Computed values

We ran HSE06 with spin-orbit coupling where it matters, over all directions on rhombohedral Zn2Al2O5 (No. 160) and found that its electron effective mass is 0.35 m_0.
We ran r2SCAN+rVV10 on olivine-type LiScSiO4 and found that its electron effective mass is 3.47 m_0.